The reaction N-H* + AlMeCl2 → N-AlCl2* + CH4 (first ligand exchange) on β-Si3N4(0001) with 6.0 NH2 and 6.0 NH per nm² (1.50 nm² cell) was studied in HSE06-D3(BJ)//r2SCAN+rVV10 with a CCSD(T) cluster correction (remark: not checked against measurements), where its adsorption energy before reaction (negative if bound) equals -2.20 eV, its reaction energy (from the separated reactants to the separated products) equals -1.48 eV, its reaction energy (from the separated reactants to the adsorbed products, before desorption) equals -1.64 eV and its desorption energy of the gaseous product equals 0.16 eV.

Within rev-vdW-DF2//r2SCAN+rVV10, the etch step *AlCl + *OH + HF(g) → *AlCl-F + H2O(g) (HF turning OH into H2O) on chlorinated α-Al₂O₃(0001) surface with 5.1 terminal Cl/nm² and 5.1 bridging OH/nm² (1.37 nm² surface cell) (remark: not checked against measurements) is found to have an adsorption energy before reaction (negative if bound) of -0.46 eV and a reaction energy (from the separated reactants to the separated products) of -0.13 eV.

Within r2SCAN+rVV10, the reaction GeH3CH3(g) → GeH2CH3* + H* (dissociative adsorption) at the two atoms of one dimer (bare Ge and bare Ge) on otherwise H-covered Ge(001)-2×1 (2.56 nm² cell) (remark: not checked against measurements) is found to have an adsorption energy before reaction (negative if bound) of -0.53 eV and a reaction energy (from the separated reactants to the product) of -1.89 eV.

The reaction NH3(g) + CH3* → NH2* + CH4(g) (exchange with a surface group; the molecule's H atom bonds to the surface group's C atom, and the rest of the molecule stays on the surface) at a surface In atom next to N on otherwise clean GaN(10-10) (a neighbouring N bears H, 1.32 nm² cell) was studied in r2SCAN+rVV10 (remark: not checked against measurements), where its adsorption energy before reaction (negative if bound) equals -1.64 eV, its reaction energy (from the separated reactants to the separated products) equals -0.71 eV, its reaction energy (from the separated reactants to the adsorbed products, before desorption) equals -0.99 eV and its desorption energy of the gaseous product equals 0.28 eV.

Within HSE06-D3(BJ)//r2SCAN+rVV10, the reaction Al(CH3)3(g) → Al(CH3)2* + CH3* (dissociative adsorption; Al(CH3)2 goes to the Ga atom and CH3 to the As atom) at two top atoms that face each other across a trough (bare Ga and bare As) on clean GaAs(110) surface (1.35 nm² surface cell) (remark: not checked against measurements) is found to have an adsorption energy before reaction (negative if bound) of -1.42 eV and a reaction energy (from the separated reactants to the product) of -0.19 eV.

The etch step Cl2(g) → Cl (on the site's neighbour Si) + Cl (on the site's own Si), with the surface's Si-Si parted (the first reaction of Cl2 near the Si-Si back bond of (*Si)(*SiH)2SiH) on slab of Si(110) whose top-layer atoms are each capped with one H (1.25 nm² surface cell) was studied in r2SCAN+rVV10 (remark: not checked against measurements), where its adsorption energy before reaction (negative if bound) equals -0.22 eV and its reaction energy (from the separated reactants to the product) equals -2.58 eV.

Within HSE06-D3(BJ)//r2SCAN+rVV10 with a ωB97M-V cluster correction, the reaction O-SiH3* + MeOH → O-SiH2(OMe)* + H2 (co-reactant's ligand exchange; following O-H* + SiH3(NiPr2) → O-SiH3* + HNiPr2; the grafted Si is bonded to one O of the surface) on hydroxylated α-cristobalite SiO₂(101) (single silanols, 4.9 OH/nm²) (1.63 nm² supercell) (remark: not checked against measurements) is found to have an adsorption energy before reaction (negative if bound) of -0.74 eV, a reaction energy (from the separated reactants to the separated products) of -1.25 eV, a reaction energy (from the separated reactants to the adsorbed products, before desorption) of -1.31 eV and a desorption energy of the gaseous product of 0.07 eV.

Within RPBE//r2SCAN+rVV10, the etch step (*Ge)2(*SiCl)GeCl + Cl(g) → Ge-Cl-Si, with the radical bridging the two atoms whose bond has parted (Cl• breaking the Ge-Si dimer bond, from the Ge side) on Si₀.₅Ge₀.₅(100)-(2×1) surface, each dimer atom capped by one Cl (site Ge initially bonded to Cl (2.16 Å), Ge (2.44 Å), Ge (2.45 Å) and Si (2.47 Å), 1.22 nm² cell) (remark: not checked against measurements; one random arrangement of the alloy; without the halogen atom's spin-orbit coupling) is found to have an adsorption energy before reaction (negative if bound) of -0.09 eV.

The etch step (*C)SiF3 + HF(g) → *CH + SiF4(g) (HF breaking the last Si-C back bond; once the site has reacted with 2 HF) on 4H-SiC(0001) slab whose top-layer Si atoms are each capped with a single H (0.98 nm² surface cell) was studied in rev-vdW-DF2//r2SCAN+rVV10 (remark: not checked against measurements; on the hexagonally stacked one of this polytype's two terraces), where its adsorption energy before reaction (negative if bound) equals -0.20 eV.

Within HSE06-D3(BJ)//r2SCAN+rVV10, the ligand transfer O* + Hacnac → O-H* + acnac* (acnac = 4-iminopent-2-en-2-olate), which hands acnac to a top Sn atom (originally bonded to 5 O) on clean rutile SnO₂(110) surface (1.29 nm² surface cell) (remark: not checked against measurements; sensitive to the slab's thickness) is found to have an adsorption energy before reaction (negative if bound) of -2.68 eV and a reaction energy (from the separated reactants to the product) of -3.01 eV.

Within HSE06-D3(BJ)//r2SCAN+rVV10, the reaction H(g) + NH2* → NH* + H2(g) (abstraction by a radical) at a surface C atom on otherwise H-passivated C(111) diamond surface (H on an adjacent C, 0.88 nm² surface cell) (remark: not checked against measurements) is found to have an adsorption energy before reaction (negative if bound) of 0.00 eV, a reaction energy (from the separated reactants to the separated products) of -0.10 eV, a reaction energy (from the separated reactants to the adsorbed products, before desorption) of -0.17 eV and a desorption energy of the gaseous product of 0.07 eV.

Within HSE06-D3(BJ)//r2SCAN+rVV10, the ligand transfer F* + SiHCl(CH3)2 → Cl* + SiHF(CH3)2, which hands Cl to a top Ga atom (originally bonded to 5 F) on a-GaF₃ (1.39 nm² surface cell) (remark: not checked against measurements; one site of one small amorphous model) is found to have an adsorption energy before reaction (negative if bound) of -0.55 eV, a reaction energy (from the separated reactants to the separated products) of -0.75 eV, a reaction energy (from the separated reactants to the adsorbed products, before desorption) of -1.24 eV and a desorption energy of the gaseous product of 0.49 eV.